crystal, symmetry, method, Drude plasma energy ħω_p [eV]
RuCu2Zn5, I4/mmm, "r²SCAN, from the optical spectrum", 5.21
TiCoGa5, P4/mmm, "r²SCAN, from the optical spectrum", 4.77
YCuSb2, P4/nmm, "r²SCAN, from the optical spectrum", 4.96
Cu3Cr4Se8, Imm2, "r²SCAN, from the optical spectrum", 1.77